First-principles data

| Crystal | Symmetry | Functional | Volume [Å³/atom] |
|---|---|---|---|
| AlGa3Se4F4 | P3m1 | LDA | 20.2 |